Calculated properties

Zn₅S₄Te [I-4]; BLYP+D3(BJ); mh* (harmonic average over directions) 0.370 m₀
SrCaZnTeO₆ [Cm]; HSE06; calculated smallest direct gap 3.857 eV; Hill-averaged shear modulus GH 50.46 GPa; E_Hill 135.0 GPa; Hill-averaged Poisson ratio 0.338; aggregate compressional wave velocity VP 6.039 km s⁻¹; isotropic aggregate VS 2.988 km s⁻¹
BaMgAg₂Ga [Imm2]; HSE06 (remark: doubtful: it relaxed to a cell whose proportions differ from the given one's by over 8%); volume 25.6 Å^3/atom
Zr2Ge [P4/nmm]; vdW-DF2; bulk modulus B 100 GPa
CaPdAl₆ [P4/mmm]; MS-PBEl; E_f -0.40 eV atom⁻¹
CdIn₂SnO₆ [R-3]; HSE06; calculated smallest direct gap 2.521 eV
LaCuGe3 [I4mm]; PET-OMat-S (machine-learned potential); bulk modulus B 78 GPa
GeSi₂C₂Sn [P3m1]; LDA (remark: doubtful: it includes the strain energy of another functional's geometry); E_f 0.49 eV atom⁻¹